Calculated properties

crystal  case  theory  result
reactant complex of the gas-phase reaction Ti(N(CH3)2)4 + Si(OH)(NH2)3 → Ti(OSi(NH2)3)(N(CH3)2)3 + HN(CH3)2  singlet; second reactant: a molecular model of a silanol on nitride; surface modeled: silicon nitride  ωB97X-D3(BJ)  entropy at 298 K and 1 bar relative to the separated reactants -192.2 J/(mol K); total Hirshfeld charge on the first reactant's atoms 0.09 e
product complex of the gas-phase ligand exchange Al(CH3CH(CH3)O)(CH3)2 + AlH3 → AlH(CH3CH(CH3)O)(CH3) + AlH2(CH3)  singlet  ωB97X-D3(BJ)  entropy at 298 K and 1 bar relative to the separated reactants -180.2 J/(mol K); Al-Al distance (additional bond between the two reactants) 2.69 Å; Al-Al Mayer bond order (additional bond between the two reactants) 0.18; Al-H distance (additional bond between the two reactants) 1.75 Å; Al-H Mayer bond order (additional bond between the two reactants) 0.47; O-Al distance (additional bond between the two reactants) 1.84 Å
the reactant complex of the gas-phase reaction Zr(N(CH3)2)4 + Si(NH2)4 → Zr(NHSi(NH2)3)(N(CH3)2)3 + HN(CH3)2  singlet; second reactant: a molecular model of an amino group; surface modeled: silicon nitride  ωB97X-D3(BJ)  entropy at 298 K and 1 bar relative to the separated reactants -238.0 J/(mol K); Zr-N distance (additional bond between the two reactants) 2.43 Å; Zr-N Mayer bond order (additional bond between the two reactants) 0.37; N-Si distance (additional bond between the two reactants) 2.00 Å; N-Si Mayer bond order (additional bond between the two reactants) 0.70; total Hirshfeld charge on the first reactant's atoms -0.04 e
the product complex of the gas-phase ligand exchange MoCl5 + Al(CH3)3 → Mo(CH3)Cl4 + Al(CH3)2Cl  doublet  ωB97X-D3(BJ)  entropy at 298 K and 1 bar relative to the separated reactants -186.5 J/(mol K); Cl-Al distance (additional bond between the two reactants) 2.33 Å; Cl-Al Mayer bond order (additional bond between the two reactants) 0.55; total Hirshfeld charge on the first reactant's atoms 0.02 e; net spin population on the first reactant's atoms 1.03
product complex for the gas-phase abstraction reaction MoOCl3 + CH3 → MoOCl2 + CH3Cl  triplet  ωB97X-D3(BJ)  entropy at 298 K and 1 bar relative to the separated reactants -133.7 J/(mol K); total Hirshfeld charge on the first reactant's atoms -0.17 e; net spin population on the first reactant's atoms 1.99
the reactant complex of the gas-phase reaction HfCp2Cl2 + Si(OH)(NH2)3 → Hf(OSi(NH2)3)CpCl2 + CpH  singlet; second reactant: a molecular model of a silanol on nitride; surface modeled: silicon nitride  ωB97X-D3(BJ)  entropy at 298 K and 1 bar relative to the separated reactants -210.3 J/(mol K); Hf-N distance (additional bond between the two reactants) 2.37 Å; Hf-N Mayer bond order (additional bond between the two reactants) 0.51; total Hirshfeld charge on the first reactant's atoms -0.09 e
the reactant complex of the gas-phase reaction HfI4 + C6H5OH → Hf(OC6H5)I3 + HI  singlet; second reactant: a molecular model of a phenolic hydroxyl; surface modeled: an oxidised carbon mask, or a resist  ωB97X-D3(BJ)  entropy at 298 K and 1 bar relative to the separated reactants -157.8 J/(mol K); total Hirshfeld charge on the first reactant's atoms -0.18 e
product complex of the gas-phase reaction Hf(N(CH3)2)4 + Si(NH2)4 → Hf(NHSi(NH2)3)(N(CH3)2)3 + HN(CH3)2  singlet; second reactant: a molecular model of an amino group; surface modeled: silicon nitride  ωB97X-D3(BJ)  entropy at 298 K and 1 bar relative to the separated reactants -206.7 J/(mol K); Hf-Si distance (additional bond between the two reactants) 3.01 Å; Hf-Si Mayer bond order (additional bond between the two reactants) 0.13; Hf-N distance (additional bond between the two reactants) 2.44 Å; Hf-N Mayer bond order (additional bond between the two reactants) 0.42; total Hirshfeld charge on the first reactant's atoms 0.01 e
reactant-complex minimum on the gas-phase potential energy surface for the oxidative addition RhCl(CO) + SiH2Cl2 → RhH(SiHCl2)Cl(CO)  triplet  ωB97X-D3(BJ)  entropy at 298 K and 1 bar relative to the separated reactants -145.1 J/(mol K); Rh-Cl distance (additional bond between the two reactants) 2.76 Å; Rh-Cl Mayer bond order (additional bond between the two reactants) 0.22; total Hirshfeld charge on the first reactant's atoms -0.16 e; net spin population on the first reactant's atoms 1.87
the reactant complex of the gas-phase abstraction Ir(MeCp)(chd) + Cl → Ir(cyclo[C(CH2)CHCHCHCH])(chd) + HCl  doublet; chd: 1,3-cyclohexadiene  ωB97X-D3(BJ)  entropy at 298 K and 1 bar relative to the separated reactants -117.5 J/(mol K); Ir-Cl distance (additional bond between the two reactants) 2.46 Å; Ir-Cl Mayer bond order (additional bond between the two reactants) 0.69; total Hirshfeld charge on the first reactant's atoms 0.33 e; net spin population on the first reactant's atoms 0.88
reactant adduct in the vapor-phase ligand-exchange step NbCl5 + Al(C2H5)3 → Nb(C2H5)Cl4 + Al(C2H5)2Cl  singlet  ωB97X-D3(BJ)  entropy at 298 K and 1 bar relative to the separated reactants -186.1 J/(mol K); Nb-H distance (additional bond between the two reactants) 2.32 Å; Nb-H Mayer bond order (additional bond between the two reactants) 0.13; total Hirshfeld charge on the first reactant's atoms 0.14 e
pre-addition complex of MoO2I2 with NH3 en route to MoO(NH2)(OH)I2 in the gas phase  singlet  ωB97X-D3(BJ)  entropy at 298 K and 1 bar relative to the separated reactants -141.0 J/(mol K); total Hirshfeld charge on the first reactant's atoms -0.20 e
pre-reaction complex for the gas-phase abstraction reaction GeCl2 + SiH3 → GeCl + SiH3Cl  doublet  ωB97X-D3(BJ)  entropy at 298 K and 1 bar relative to the separated reactants -141.1 J/(mol K); Ge-Si distance (additional bond between the two reactants) 2.40 Å; Ge-Si Mayer bond order (additional bond between the two reactants) 0.88; total Hirshfeld charge on the first reactant's atoms -0.08 e; net spin population on the first reactant's atoms 0.81
product complex of the gas-phase ligand exchange Ir(acac)(CO)2 + AlCl3 → IrCl(CO)2 + Al(acac)Cl2  singlet; acac: acetylacetonate  ωB97X-D3(BJ)  entropy at 298 K and 1 bar relative to the separated reactants -162.8 J/(mol K); Ir-Cl distance (additional bond between the two reactants) 2.38 Å; Ir-Cl Mayer bond order (additional bond between the two reactants) 0.49; total Hirshfeld charge on the first reactant's atoms 0.06 e
reactant adduct in the vapor-phase ligand-exchange step Al(CH3)2Cl + AlH3 → AlH(CH3)2 + AlH2Cl  singlet  ωB97X-D3(BJ)  entropy at 298 K and 1 bar relative to the separated reactants -157.5 J/(mol K); Al-Al distance (additional bond between the two reactants) 2.56 Å; Al-Al Mayer bond order (additional bond between the two reactants) 0.31; C-Al distance (additional bond between the two reactants) 2.13 Å; C-Al Mayer bond order (additional bond between the two reactants) 0.59; total Hirshfeld charge on the first reactant's atoms 0.04 e
reactant complex of the gas-phase reaction Ru(chd)(CO)2 + SiH3NHSiH3 → RuH(N(SiH3)2)(chd)(CO)2  singlet; second reactant: a molecular model of an imide bridge; surface modeled: silicon nitride; chd: 1,3-cyclohexadiene  ωB97X-D3(BJ)  entropy at 298 K and 1 bar relative to the separated reactants -203.9 J/(mol K); Ru-Si distance (additional bond between the two reactants) 2.40 Å; Ru-Si Mayer bond order (additional bond between the two reactants) 0.70; Ru-H distance (additional bond between the two reactants) 1.64 Å; Ru-H Mayer bond order (additional bond between the two reactants) 0.55; total Hirshfeld charge on the first reactant's atoms 0.18 e